DFT results

Compound  Space group  Method  Remark  Result
BaBiBSe₄  P2₁/m  r2SCAN+rVV10  -  hole mass (along b) 0.37 m_e; hole mass (at 5° from the normal to the ab plane) 1.6 m_e; hole mass (at 5° from a) 2.1 m_e
NiZn₆  Cmcm  r²SCAN  metallic, and in good metals electrons carry most of the heat  bulk over shear modulus 2.30; longitudinal sound speed 4.53 km/s; transverse sound speed 2.38 km/s; mean sound speed 2.66 km/s; Debye temperature 330 K; minimum lattice thermal conductivity 0.90 W/(m K)